Calculated properties

| crystal | method | remark | common logarithm of the rate constant of the forward reaction in s⁻¹ per site, at 200 °C and unit coverages | common logarithm of the rate constant of the forward reaction in s⁻¹ per site, at 300 °C and unit coverages | common logarithm of the rate constant of the forward reaction in s⁻¹ per site, at 400 °C and unit coverages | common logarithm of the rate constant of the back reaction in s⁻¹ per site, at 300 °C and unit coverages |
|---|---|---|---|---|---|---|
| reaction Ru(C2H5)Cp(CO)2* + O* → Ru(C2H5)(CO)2* + cyclo[CH(O)CHCHCHCH]* on Ru(0001) | harmonic transition-state theory on r2SCAN+rVV10//rev-vdW-DF2 | the same calculation in rev-vdW-DF2 missed its lab check on barriers; only an estimate, as no saddle converged | -6.0 | -2.4 | 0.1 | -1.2 |